When an O atom (bonded to 1 In and 2 Ga; 2.09 Å from the defect) at an O vacancy (charge +2; the missing O was bonded to 2 In, 1 Ga and 1 Zn; nearest metals Ga at 2.1 Å, In at 2.2 Å, In at 2.7 Å, Zn at 2.9 Å and Ga at 3.1 Å) in low-density amorphous InGaZnO4 (4.75 g/cm³) is calculated with HSE06 on r2SCAN geometries (remark: such values missed their lab check; a learned potential made the glass; includes a lasting rearrangement of the glass), the electric quadrupole coupling constant C_Q of the O-17 nucleus is 5.27 MHz.
When an O atom (bonded to 3 Ga at 1.90 to 1.93 Å) (the higher in coupling of 2 such) in amorphous Ga2O3 (defect-free, quenched sample 2) is calculated with LAK on r2SCAN geometries (remark: such values missed their lab check; a learned potential made the glass), the electric quadrupole coupling constant C_Q of the O-17 nucleus is 6.17 MHz.
When an O atom (bonded to 2 In and 2 Zn; 3.05 Å from the defect) at an O vacancy holding one H (charge +1; as H on metal; the missing O was bonded to 1 In, 1 Ga and 1 Zn; nearest metals Zn at 1.8 Å, Ga at 2.0 Å, In at 2.7 Å, Zn at 3.3 Å and Zn at 3.4 Å) in amorphous In-Ga-Zn oxide (In:Ga:Zn = 5:1:6) is calculated with HSE06 on r2SCAN geometries (remark: such values missed their lab check; a learned potential made the glass), the electric quadrupole coupling constant C_Q of the O-17 nucleus is 2.71 MHz.